Simulation summary

| formula | symmetry | theory | result |
|---|---|---|---|
| Pt₃Cu₂ | R-3m | r2SCAN | incompressibility 229 GPa |
| Ni₄ZnSb | C2/m | r2SCAN | DOS at the Fermi level 0.62 per eV per atom |
| Y₄FeGa₁₂ | Im-3m | r²SCAN + spin-orbit coupling | orbital contribution to the Fe magnetic moment with spins oriented along the a axis 0.063 μB |
| Ca₃LaV₄O₁₂ | Pm | r²SCAN+U | 5d orbital population per La atom (occupied states) 1.2; lanthanum 5d band centre (filled states only, Fermi level at zero) -5.01 eV; 4f orbital population per La atom (occupied states) 0.2; lanthanum 4f band centre (filled states only, Fermi level at zero) -3.87 eV; 3d orbital population per V atom (occupied states) 3.0; vanadium 3d band centre (filled states only, Fermi level at zero) -4.09 eV |
| TiFe₆Si₅ | Immm | r2SCAN | G 169 GPa; Young's modulus 419 GPa; Poisson coefficient 0.24; crystal density 6.90 g/cc; bulk modulus B 269 GPa; elastic anisotropy index Aᵁ 0.02 |
| La₂Zn₅Al | Cmcm | r2SCAN | imaginary part of the dielectric constant due to interband transitions at 3 eV 11; imaginary part of the dielectric constant due to interband transitions at 5 eV 8.3 |
| GdMn₁₂ | Imm2 | r2SCAN | avg. Bader charge (Gd) 1.48 e; avg. Bader charge (Mn) -0.12 e |
| TiPtCu₄ | F-43m | r2SCAN | incompressibility 189 GPa |